Calculated properties

PtAuO2 (space group P2/m), -2% uniaxial strain parallel to [001]
functional: DFT (PBEsol)
N(E) within ~0.2 eV of EF: 0.395 states/eV per atom
strain energy: 2.553 meV atom⁻¹
axial stress under uniaxial loading (tensile positive): -2.607 GPa

Co2Pt2NiAl5 (space group Amm2), +1.2% uniaxial strain along [010]
functional: DFT (PBEsol)
maximum distance from Pt to its first-shell neighbors: 3.100 angstrom
avg. transverse strain εT: -0.534 %